HSE run on CaAg2Ga (R-3m) (remark: doubtful: it includes the strain energy of another functional's geometry) finished: formation energy = -0.24 eV per atom
r²SCAN run on La4Ti2Zn2BiAs3O4 (Fmm2, #42) finished: formation energy = -2.05 eV per atom
MACE-MPA-0+D3(BJ) (machine-learned potential) run on Ba2SrIn2As2P2 (Cm, #8) finished: formation energy = -0.82 eV per atom
GGA-PBEsol run on Ni2AgCu5 (Pmm2, #25) finished: formation energy = 0.07 eV per atom
LDA run on Rb4Hg2O (C2/m) (remark: doubtful: it includes the strain energy of another functional's geometry) finished: formation energy = -0.56 eV per atom
HSE run on FrCs3H4O4 (P1) finished: formation energy = -1.28 eV per atom
GGA-PBEsol run on AuAgIn (I4mm) finished: formation energy = -0.12 eV per atom
vdW-DF3-opt1 run on Cd2Mg3ZnS6 (Pm, #6) (remark: doubtful: it includes the strain energy of another functional's geometry) finished: formation energy = -1.16 eV per atom